Compound; System; Method; Remark; Result
gaseous N,N'-diisopropylformamidine (HiPr-fmd); "C atom (bonded to H, N and 2 C; C-N 1.46 Å, C-C 1.52 to 1.53 Å), isolated molecule"; r²SCAN+rVV10; -; bond length C-H 1.09 Å
amorphous InGaZnO₄ (a-InGaZnO₄); "In atom (neighbours O at 2.06, 2.12, 2.13 and 2.19 Å; H at 1.86 Å; nearest metal In at 3.16 Å; 1.86 Å from the defect) at interstitial H (charge -1; as H on metal; nearest metals In at 1.9 Å, In at 2.2 Å, Ga at 2.6 Å, Ga at 2.6 Å and Zn at 2.8 Å)"; LAK on r²SCAN geometries; "such values missed their lab check, which had only other elements; a learned potential made the glass; usually not the lowest form at this charge"; "quadrupole coupling C_Q of ¹¹⁵In -188 MHz; field-gradient asymmetry η 0.78"
gas-phase dissociation PtCp(OH) → Pt(OH) + Cp; -; B2GP-PLYP-D3(BJ)//ωB97X-D3(BJ); not checked against measurements; bond dissociation energy at 0 K 3.74 eV
α-Al₂O₃; oxygen self-interstitial paired with the oxygen self-interstitial, charge -1, spin 1/2, about C1 symmetry, nucleus: O with 3 Al at 1.82 to 1.92 Å and 1 O at 1.90 Å, part of the defect, 1.9 Å from the atom with the most spin; PBEsol on HSE06 geometries; this charge is never the stable one; "isotropic ¹⁷O hyperfine coupling a -38.1 MHz; axial ¹⁷O hyperfine coupling b (A∥ = a + 2b) -70.4 MHz; quadrupole coupling eQVzz/h of ¹⁷O -4.77 MHz; net spin on the atom (in its Voronoi cell) 0.407 electrons"
N_O substitutional defect in the Pt(111)/m-HfO₂(010)/Pt(111) heterostructure; 9.7 Å from the electrode's outer plane at interface 1, in the monoclinic HfO2, at a site bonded to 3 Hf, 9.4×10¹³ per cm²; DFT-r2SCAN; "one site in one model; not checked against measurements"; formation energy at the electrode's Fermi level (against N2 molecules and O2 molecules) 4.58 eV
bare Al(111); "Cl atom (bonded to B, and to Al of the surface; one of 2 alike) of intact adsorbed BCl3, coverage 0.91 per nm²"; RPBE ΔSCF on r²SCAN+rVV10 geometries; not checked against measurements; core-level Cl 2p3/2 binding-energy shift (relative to Cl bonded to B in gaseous BCl3, after adding the adsorbate-free surface's work function) -3.39 eV
organosilicate glass (SiCOH) with CH2 as a quarter of its bridges (modelled as Si32C16O48H32); reaction Si-C + NH3 → Si-NH2 + H-C of one molecule with one Si-C bond, at one 1.87 Å bond picked as typical, with the attacked Si bonded to 2 O and 2 C, and the leaving C to 2 H and 2 Si at angles of 108°, 108° and 120° to the bond; rev-vdW-DF2 on r²SCAN+rVV10 geometries; "the same calculation in r2SCAN+rVV10 missed its lab check on reaction energies; the glass is a bond-switching model"; reaction energy (from the free gas and the empty glass, negative if favourable) 0.30 eV
amorphous In-Ga-Zn oxide (In:Ga:Zn = 2:2:1); defect-free; LAK ΔSCF on r²SCAN geometries; "such values missed their lab check; a learned potential made the glass"; "change in the mean binding-energy difference O 1s less In 3d (relative to crystalline In2O3, highest of 8 quenched samples) 0.14 eV; scatter (1σ) of the change in the mean binding-energy difference O 1s less In 3d (over 8 quenched samples) 0.06 eV; change in the mean binding-energy difference O 1s less Zn 2p (relative to crystalline ZnO, mean over 8 quenched samples) -0.30 eV; change in the mean binding-energy difference O 1s less Zn 2p (relative to crystalline ZnO, lowest of 8 quenched samples) -0.50 eV; change in the mean binding-energy difference O 1s less Zn 2p (relative to crystalline ZnO, highest of 8 quenched samples) -0.15 eV; scatter (1σ) of the change in the mean binding-energy difference O 1s less Zn 2p (over 8 quenched samples) 0.12 eV"